When MgSc2I6 (C2/m) is calculated with r2SCAN+rVV10, the hole density of states mass is 2.5 m_e, the effective density of valence states at 300 K is 1e+20 per cm³ and the distance to the next valence band of its spin is 0.01 eV. When Tl3SCl (C2/m) is calculated with r2SCAN+rVV10, the hole density of states mass is 0.77 m_e, the effective density of valence states at 300 K is 1.7e+19 per cm³ and the distance to the next valence band is 0.79 eV. We ran HSE06 + spin-orbit coupling on CuGe2P3 (Imm2) and found that its hole density of states mass is 1.3 m_e and its effective density of valence states at 300 K is 3.8e+19 per cm³. We ran r2SCAN+rVV10 on CuInF6 (C2/m) and found that its hole density of states mass is 14 m_e, its effective density of valence states at 300 K is 1.3e+21 per cm³ and its distance to the next valence band of its spin is 0.00 eV. When C4H6CaN6O8P2 (P21/c) is calculated with r2SCAN+rVV10, the hole density of states mass is 17 m_e, the effective density of valence states at 300 K is 1.8e+21 per cm³ and the distance to the next valence band is 0.00 eV. When LiTl(IO3)4 (P-1) is calculated with r2SCAN+rVV10, the hole density of states mass is 3.4 m_e, the effective density of valence states at 300 K is 1.6e+20 per cm³ and the distance to the next valence band is 0.14 eV. When ZnGeF4 (C2/c) is calculated with r2SCAN+rVV10, the hole density of states mass is 1.8 m_e, the effective density of valence states at 300 K is 6.2e+19 per cm³ and the distance to the next valence band is 1.36 eV. When NbIrSe4 (Pmn21) is calculated with r2SCAN+rVV10, the hole density of states mass is 2.3 m_e, the effective density of valence states at 300 K is 9e+19 per cm³ and the distance to the next valence band is 0.00 eV. We ran r2SCAN+rVV10 on TlN2F (Cm) and found that its hole density of states mass is 6.1 m_e, its effective density of valence states at 300 K is 3.8e+20 per cm³ and its distance to the next valence band is 2.26 eV. We ran r2SCAN+rVV10 on InI2Br (P1) and found that its hole density of states mass is 3.3 m_e, its effective density of valence states at 300 K is 1.5e+20 per cm³ and its distance to the next valence band is 0.02 eV. When PbVOBr4 (C2) is calculated with r2SCAN+U+rVV10, the hole density of states mass is 3.9 m_e, the effective density of valence states at 300 K is 2e+20 per cm³ and the distance to the next valence band of its spin is 0.37 eV. When Li2Pd(OH)6·2H2O (P21/c) is calculated with r2SCAN+rVV10, the hole density of states mass is 12 m_e, the effective density of valence states at 300 K is 9.9e+20 per cm³ and the distance to the next valence band is 0.00 eV. We ran r2SCAN+rVV10 on NaAlGeSe3 (P21/m) and found that its hole density of states mass is 3.1 m_e, its effective density of valence states at 300 K is 1.3e+20 per cm³ and its distance to the next valence band is 0.43 eV. We ran r2SCAN+rVV10 on CuAsO4 (C2/m) and found that its hole density of states mass is 5.7 m_e, its effective density of valence states at 300 K is 3.4e+20 per cm³ and its distance to the next valence band is 0.52 eV. We ran r2SCAN+rVV10 on CaBi2F12 (P-1) and found that its hole density of states mass is 29 m_e, its effective density of valence states at 300 K is 3.9e+21 per cm³ and its distance to the next valence band is 0.00 eV. When Lu2S2BrCl (Pmm2) is calculated with r2SCAN+rVV10, the hole density of states mass is 2.0 m_e, the effective density of valence states at 300 K is 7e+19 per cm³ and the distance to the next valence band is 0.00 eV.